Computed values

Ge2Si (P2_1, #4), neutral germanium vacancy defect (site 4 of 4), 24-atom cell; r2SCAN meta-GGA; mean outward shift of the defect site's first shell of neighbours: 0.145 Å; largest shift of a host atom: 0.698 Å
WCo2SiGe (Cmcm, #63); BEEF-vdW; volume: 13.1 Å³/atom